{"formula": "low-density amorphous structure of InGaZnO4 at 5.24 grams per cubic centimetre", "case": "O atom (bonded to 1 In and 2 Zn; 3.53 Å from the defect) at interstitial H (charge +1; as a hydroxyl; nearest metals Zn at 2.7 Å, Zn at 2.7 Å, Zn at 2.7 Å, Zn at 3.5 Å and In at 3.8 Å)", "xc": "r2SCAN", "remark": "not checked against measurements; a learned potential made the glass; without the cell's charged background, about 0.2 eV higher per unit of positive charge; with the core hole its sign may differ", "ΔEB(O 1s, initial state) with respect to the pristine-film O average [eV]": -0.19, "initial-state O 1s core-level shift (CLS) from the same atom's binding energy in the pristine structure [eV]": 0.04}